Computed values

Calculations on TiCl4 adsorbed on clean molybdenum (110) surface (1.12 nm² periodic slab model) with RPBE//r²SCAN+rVV10 (remark: not checked against measurements; the adsorbed molecule has a nearly broken bond) yield a molecular adsorption energy (negative if bound) of -1.80 eV. Calculations on Co_{i} in 4H-silicon carbide with DD-RSH-CAM (remark: a lower state may be missing; this method missed its lab check) yield a highest stable charge of 2 e and a lowest stable charge of -1 e. With r²SCAN with half a core hole, we obtain for an O atom (neighbours Ga at 1.87 Å (which has 4 O), Zn at 1.90 Å (4 O), Zn at 1.96 Å (4 O), Zn at 1.98 Å (4 O)) in amorphous mixed oxide of indium, gallium and zinc in the atomic proportions 1:3:2 (undefected host, quenched structure no. 1, broadening width 1 eV, energies corrected to reproduce the experimental peak in ZnO) (remark: not checked against measurements; a learned potential made the glass) a peak cross-section of the O K-edge absorption (1st of 2 peaks) of 1.35 Mb and a peak cross-section of the O K-edge absorption (2nd of 2 peaks) of 0.88 Mb. Calculations on an In atom (bonded to 5 O and 1 H; to 5 O without the defect; 1.80 Å from the defect) at interstitial H (charge -1; as H on metal; nearest metals Zn at 1.7 Å, In at 1.8 Å, Zn at 2.9 Å, Ga at 3.2 Å and In at 3.4 Å) in amorphous InGaZnO4 quenched at 270 K/ps with r²SCAN (remark: such values missed their lab check, which had only other elements; a learned potential made the glass; usually not the lowest form at this charge; includes a lasting rearrangement of the glass; the sign means little, as η is near 1) yield a quadrupole coupling C_Q of ¹¹⁵In of 287 MHz and a field-gradient asymmetry η of 0.97.